formula  space group  system  functional  remark  result
AlCu2Ta  P4mm  -  DFT (PBEsol)  without LO-TO splitting  highest-frequency Γ mode without LO–TO splitting 317 1/cm
chromic iodide  -  sheet, +0.75% biaxial strain in its plane  DFT (PBEsol)  -  largest local magnetic moment (spin contribution) 2.929 μ_B; elastic strain energy 0.512 meV atom⁻¹; average in-plane stress (tensile positive) 0.252 N/m
InOF  Fddd  -  r2SCAN+D3(BJ)-ATM  -  electron band mass 0.26 m0
Mo2NbS8W  P-6m2  -  rVV10  -  E_form -0.98 eV per atom
C3Si3Sn2Zr2  R3m  -  DFT (PBE)  -  electronic DOS in a window of about ±0.2 eV centered on the Fermi energy 0.536 states/eV per atom
δ-AuSn  P6_3/mmc  +2% uniaxial strain along [1-100], other dimensions held  DFT (PBE)  -  electronic DOS in a window of about ±0.2 eV centered on the Fermi energy 0.337 states/eV per atom; Fermi velocity averaged over the Fermi surface 11.21 10⁵ m/s; elastic strain energy 2.432 meV atom⁻¹; uniaxial stress (tension positive) 1.641 GPa
FeLiS2  C2/m  -  DFT (PBEsol)  -  cell volume per atom 13.8 Å³/atom
KLaSiS4  P21/m  -1.2% biaxial strain in the (001) plane  DFT (r2SCAN)  -  calculated VBM–CBM gap 3.00 eV